Simulation summary

Q: What does HSE06+BSE give for rhombohedral SrMgS2O8 (R-3) (ε_biax = +1.5% in the (0001) plane)?
A: The binding energy Eb of the lowest-energy direct exciton is 1.142 eV and the n_BSE(589 nm) is 1.691.

Q: What does HSE06+BSE give for monoclinic SrPbLaTaO6 (Cm) (lattice parameters set to BaSrLaTaO6 values) (remark: doubtful)?
A: The binding energy Eb of the lowest-energy direct exciton is 0.504 eV, the optical gap (lowest bright exciton) is 4.070 eV and the n_BSE(589 nm) is 2.388.